First-principles data

| Compound | Space group | System | Theory | Remark | Result |
|---|---|---|---|---|---|
| Ca3CdZn2N2As2 | Pm, monoclinic | - | PBEsol | - | formation energy per atom -0.7 eV atom⁻¹ |
| Zr2TiVN4 | R3m, rhombohedral | (11-20) slab, slab thickness = 4.6 Å | HSE03 | - | DOS near EF (about ±0.2 eV) 0.487 states/eV per atom |
| FeCo5Ge3 | P63/mcm | neutral Ge-on-Fe antisite, 36-atom cell, from the pure elements | r²SCAN | doubtful: the cells may differ in a second way, such as a distortion that only some of them made, so their differences needn't come from the stated change | defect formation enthalpy ΔHf 0.6 eV |
| CaLa2Cu3 | P4/mmm, tetragonal | - | PBEsol | - | cell volume per atom 23 Å³/atom |
| Pd8GaGe2 | Immm | (001) surface, 5.8 Å film | HSE06 | doubtful: it includes the strain energy of another functional's geometry | specific surface energy 1.3 J m-2 |
| LaFeO3 | R-3c, rhombohedral | (11-20) slab, slab thickness = 8.2 Å | HSE06 | doubtful | computed Eg 0.9 eV |
| ordered In0.2Ga0.8P | R3m, rhombohedral | (11-20) slab, slab thickness = 5.9 Å | PBEsol | - | E_vac − E_CBM 5.0 eV |
| PdPt7Sn | Imm2 | - | r²SCAN | - | cell volume per atom 16 Å³/atom |
| VTe2 | R3m, rhombohedral | 2D form, number of layers: 1 | r2SCAN+D3(BJ) | - | ionization energy 5.3 eV |
| wurtz-stannite MgCu2SiS4 | - | arsenic substitutional on silicon (As_Si), on 1 of 4 sublattice sites | r²SCAN | - | net spin magnetization integrated over the cell 0.999 Bohr magnetons; maximum local spin moment 0.127 Bohr magnetons |
| AcLaTl2Te2Se2 | P2/m | - | SevenNet-l3i5 (machine-learned potential) | - | cell volume per atom 38 Å³/atom |
| Cu2GeSe2Te | Imm2, orthorhombic | (100) slab, slab thickness = 6.1 Å | PBEsol | - | DOS near EF (about ±0.2 eV) 0.510 states/eV per atom |
| Ge2SbSe3 | P21/m | - | HSE06 | - | DOS near EF (about ±0.4 eV) 0.173 states/eV per atom |
| Co2PdNi4 | R-3m | (11-20) surface, 6.3 Å film | LDA | doubtful: it includes the strain energy of another functional's geometry | specific surface energy 3.0 J m-2 |
| BaZrN2 | I-42d, tetragonal | carbon substitutional on nitrogen (C_N), x_C = 6.25% | vdW-DF-C09 | - | net spin magnetization integrated over the cell 0.999 Bohr magnetons; maximum local spin moment 0.449 Bohr magnetons |
| Au9CuIn2 | P4/mmm, tetragonal | mercury substitutional on gold (Hg_Au) (site 3 of 4), on 1 of 18 sublattice sites | HSE06 | - | substitutional energy 0.5 eV |
| fluorite-type CoSi2 | Fm-3m | Cr substituting for Si, 1 in 16 | r²SCAN | - | DOS near EF (about ±0.4 eV) 0.352 states/eV per atom |
| Ca2Rh | I4/mcm, tetragonal | - | r²SCAN | - | cell volume per atom 26 Å³/atom |
| Cs2LiTlCl6 | Fm-3m, cubic | - | DD-PBE0 | - | computed energy gap between occupied and unoccupied states 3.842 eV |
| Y3Cu | P4/mmm, tetragonal | gold substitutional on copper (Au_Cu), x_Au = 12.5% | r2SCAN+SOC | - | DOS near EF (about ±0.4 eV) 1.261 states/eV per atom |
| WRh8 | - | (110)-cut slab, film thickness ~11 Å, {100}-oriented with respect to the parent cubic axes, Co in place of the outermost Rh | r²SCAN | - | DOS near EF (about ±0.2 eV) 0.812 states/eV per atom; spin polarisation in the vicinity of the Fermi level -16.53 %; maximum local spin moment 2.098 Bohr magnetons |
| Zr5Sn3P | P63/mcm, hexagonal | bismuth substitutional on phosphorus (Bi_P), on 1 of 4 sublattice sites | SG4 | doubtful: it includes the strain energy of another functional's geometry | substitutional energy 3.4 eV |
| PbCd3Se4 | Cm, monoclinic | - | HSE06 | - | Voigt–Reuss–Hill shear modulus 6.60 GPa; E_Hill 18.28 GPa; Poisson's ratio (Hill) 0.385; longitudinal wave speed cL in a polycrystal 2.433 km s⁻¹; isotropic aggregate VS 1.051 km s⁻¹; Debye temperature derived from elastic moduli 113.9 K |
| Nb3Ru5Co2Ag2 | Pm, monoclinic | neutral silver antisite on the ruthenium site (Ag_Ru) (next to 2 Co, 4 Nb and 6 Ru), 24-site supercell | r²SCAN | - | DOS near EF (about ±0.4 eV) 0.654 states/eV per atom; spin polarisation in the vicinity of the Fermi level -19.91 %; net spin magnetization integrated over the cell 6.124 Bohr magnetons; maximum local spin moment 1.722 Bohr magnetons |
| In10AlGaP12 | Cm, monoclinic | - | r²SCAN | - | formation energy per atom -0.4 eV atom⁻¹ |
| SnGe6Si9 | Pm | Ga substituting for Si (site 1 of 9), 1 in 18 | HSE06 | - | computed widest gap in the density of states around EF 0.525 eV; computed energy gap between occupied and unoccupied states 0.000 eV |
| VAl12 | Im-3 | - | PET-OMat-S (machine-learned potential) | - | cell volume per atom 17 Å³/atom |
| MnFe3N4 | I-42m | neutral B interstitial, 32-atom cell | r²SCAN | - | largest host-atom relaxation distance 1.936 angstrom |
| LaScO3 | P-6m2 | neutral Sc-on-La antisite, 45-atom cell, from the pure elements | LDA | doubtful: it includes the strain energy of another functional's geometry | defect formation enthalpy ΔHf -0.2 eV |
| HfSn4SSe9 | - | arsenic substitutional on selenium (As_Se) (site 2 of 9) in a sheet, on 1 of 18 sublattice sites | r2SCAN+rVV10 | - | substitutional energy 2.3 eV |
| InGaAl3P5 | R3m, rhombohedral | - | r²SCAN | - | unit cell dimension a 3.924 angstrom; unit-cell parameter c 48.21 angstrom; ρ_calc 3.258 g/cc; ⟨dNN⟩ 2.379 angstrom; min. internuclear distance 2.349 angstrom |
| Ta5WRu4 | P4/mmm, tetragonal | (110) slab, slab thickness = 9.0 Å | r2SCAN+D3(BJ) | - | workfunction 4.6 eV |